DFT results

Q: What does rev-vdW-DF2 give for the reaction AlCl3* → AlCl2* + Cl* on Al-terminated θ-CuAl2(001) precovered with 2.2 hfac per nm² (1.83 nm² cell, hfac: hexafluoroacetylacetonate) (remark: the surface itself rearranges; counts from the reactant's rearranged layer; the search may have missed a lower arrangement of the layer)?
A: The Al-Cl separation at the saddle point for the dissociating bond is 3.01 angstrom, the ν_imag of the transition state (magnitude, slab frozen) is 75 cm⁻¹ and the zero-point vibrational energy correction to the forward reaction barrier is -0.02 eV.

Task: estimate the rev-vdW-DF2 result for the reaction AlCl3* → AlCl2* + Cl* on Al-terminated D023-ZrAl3(110).
Answer: Al-Cl separation at the saddle point for the dissociating bond 2.97 angstrom, ν_imag of the transition state (magnitude, slab frozen) 81 cm⁻¹, net Bader charge on the adsorbate in the activated complex -1.44 e and zero-point vibrational energy correction to the forward reaction barrier -0.01 eV